Simulation summary

UPt2Si2 [P4/nmm] by r²SCAN → avg. Bader charge (U) 1.72 e, avg. Bader charge (Pt) -1.75 e, avg. Bader charge (Si) 0.89 e
InLiNa$_{2}$Sb$_{2}$ [Ibam] by r2SCAN+rVV10 → avg. Bader charge (Na) 0.83 e, avg. Bader charge (Li) 0.86 e, avg. Bader charge (In) 0.31 e, avg. Bader charge (Sb) -1.42 e
Rb$_{5}$IBr$_{4}$ [Immm] by r2SCAN+rVV10 → avg. Bader charge (Rb) 0.83 e, avg. Bader charge (I) -0.81 e, avg. Bader charge (Br) -0.84 e
SnInPt$_{4}$Ba$_{2}$ [P$\bar{3}$m1] by r²SCAN → avg. Bader charge (Ba) 1.34 e, avg. Bader charge (Pt) -0.96 e, avg. Bader charge (In) 0.60 e, avg. Bader charge (Sn) 0.55 e
monoclinic CrBiO$_{3}$ by r2SCAN+U → avg. Bader charge (Bi) 1.94 e, avg. Bader charge (Cr) 1.88 e, avg. Bader charge (O) -1.27 e
Cu$_{8}$Ni$_{4}$Sc [I4/mmm] by r²SCAN → avg. Bader charge (Sc) 1.71 e, avg. Bader charge (Ni) -0.25 e, avg. Bader charge (Cu) -0.09 e
Ni$_{2}$O$_{7}$S [Pmn2$_{1}$] by r2SCAN+U → avg. Bader charge (Ni) 1.40 e, avg. Bader charge (S) 4.08 e, avg. Bader charge (O) -0.98 e
Ca2Ga2O5 [Ima2] by r²SCAN → avg. Bader charge (Ca) 1.59 e, avg. Bader charge (Ga) 1.94 e, avg. Bader charge (O) -1.41 e